Simulation summary

F3 Ti1 in C2/c / r2SCAN+U / average Bader volume per Ti atom 8.0 Å3 / average Bader volume per F atom 15.4 Å3
Ni1 Zn2 in P4/mmm / r²SCAN / average Bader volume per Ni atom 13.2 Å3 / average Bader volume per Zn atom 15.2 Å3
Au2 In1 Sb1 in R3̄m / r²SCAN / average Bader volume per Au atom 25.1 Å3 / average Bader volume per In atom 19.0 Å3 / average Bader volume per Sb atom 22.5 Å3
KTlF2 in P21/m / r²SCAN / average Bader volume per K atom 19.8 Å3 / average Bader volume per Tl atom 28.3 Å3 / average Bader volume per F atom 16.4 Å3
Al2 B2 Co5 Ga1 in P4/mbm / r²SCAN / average Bader volume per Co atom 12.5 Å3 / average Bader volume per Ga atom 11.4 Å3 / average Bader volume per Al atom 5.2 Å3 / average Bader volume per B atom 8.0 Å3
Br5 Cl1 Cs6 in C2/m / r2SCAN+rVV10 / average Bader volume per Cs atom 40.9 Å3 / average Bader volume per Br atom 48.3 Å3 / average Bader volume per Cl atom 41.0 Å3
Ba2Au6GaGe in Immm / r²SCAN / average Bader volume per Ba atom 27.5 Å3 / average Bader volume per Au atom 28.1 Å3 / average Bader volume per Ga atom 12.9 Å3 / average Bader volume per Ge atom 14.9 Å3
Y11Rh4Ga9 in Cmmm / r²SCAN / average Bader volume per Y atom 16.5 Å3 / average Bader volume per Rh atom 24.1 Å3 / average Bader volume per Ga atom 27.0 Å3